[B2GP-PLYP-D3(BJ)//ωB97X-D3(BJ)] gas-phase electron-impact dissociative ionization SbOCl3 + e⁻ → O⁺ + SbCl3 + 2e⁻ (remark: not checked against measurements): 0 K thermochemical threshold energy = 15.93 eV